| formula | system | method | remark | (+2/+1) charge transition level above the VBM of 4H-SiC [eV] |
|---|---|---|---|---|
| P_Si–H complex near the interface between SiO₂ and the polar faces of 4H-SiC | 0.8 Å into the 4H-SiC from interface 1, the Si face, (0001), of 4H-SiC against SiO2 | HISS | one site in one model; the same calculation in HSE06 missed its lab check | 1.18 |